Computed values

a-InGaZnO4 obtained at a quenching rate of 3 K ps⁻¹, In atom (with a share of the trapped electrons; neighbours O at 2.16, 2.30, 2.33 and 2.42 Å; nearest metal Zn at 2.66 Å; 3.46 Å from the defect) at interstitial H (charge -1; as a hydroxyl; nearest metals Zn at 2.3 Å, Zn at 2.6 Å, Zn at 2.6 Å, In at 2.7 Å and Zn at 2.9 Å) by r2SCAN (remark: a learned potential made the glass; metals trap two of the electrons, and in HSE06 such forms are almost never as stable as charge +1; includes a lasting rearrangement of the glass) → increase in s-electron count within the atomic sphere relative to the same atom without the defect 0.20
hydroxylated α-quartz SiO2(0001) surface with a geminal silanol density of 9.7 OH/nm², etch step (*O)2Si(OH)2 + HF(g) + HF(g) → (*O)SiF(OH)2 + *OH + HF(g) (HF breaking the Si-O back bond, with a second HF as the proton's relay), surface area of 1.44 nm² per cell by r2SCAN+rVV10 → ZPE correction to the coadsorption energy of the two reactant molecules before reaction 0.17 eV, difference in zero-point vibrational energy between the separated products and the separated reactants 0.08 eV
hexagonal ruthenium in #194, bound vacancy–fluorine pair, F neighboring 3 Ru, incl. vacancy formation, μ_F from F2(g) by r2SCAN (remark: not checked against measurements) → solution energy E_sol excluding zero-point energy 1.67 eV, dissolution energy including zero-point vibrational energy 1.69 eV